Computed values

| formula | case | functional | remark | equilibrium trap charge state with EF at Ev of Si [e] | stable defect charge at the n-type limit of the Si gap (EF = E_CBM) [e] |
|---|---|---|---|---|---|
| V_O near the HfSiO₄/Si(001) interface | 2.9 Å into the amorphous HfSiO4 from interface 2, the lower (001) face of Si against HfSiO4, at a site bonded to 3 Hf | DFT (r2SCAN) | one site in one model; shallow levels aren't counted; includes a wider rearrangement of the stack; a lower structure may be missing | 2 | 0.00 |
| V_Si near the Si₂N₂O/Si(001) interface | 0.9 Å into the Si from interface 1, at a site bonded to 2 N + 2 Si | hybrid DFT (HSE06) | one site in one model; shallow levels aren't counted; a nearby site is lower; a lower state of another sort isn't counted; includes a wider rearrangement of the stack; the carrier is trapped on other atoms nearby; its rebonding leaves an atom further out short of a bond | 2 | -1 |
| N_2O≡Si• dangling bond with added S, near the Si₄O₅N₂/Si(001) interface | 1.9 Å into the amorphous Si4O5N2 from interface 1 | TASK | one site in one model; shallow levels aren't counted; a lower structure may be missing | 0.00 | -1 |
| B on Si's site near the interface of HfO2 on Si(001) | 3.1 Å into the Si from interface 1, the upper (001) face of Si against HfO2 | hybrid DFT (HSE06) | one site in one model; shallow levels aren't counted | 0.00 | -1 |
| H_i near the interfaces of the Hf₀.₅Zr₀.₅O₂/SiO₂/Si(001) stack | 1.7 Å into the amorphous SiO2 from interface 2, the first interface of SiO2 with Hf0.5Zr0.5O2, bonded to 1 O at charge +1, bonded to 2 Hf at charge -1 | TASK | one site in one model; shallow levels aren't counted; its depth differs with its charge | 1 | -1 |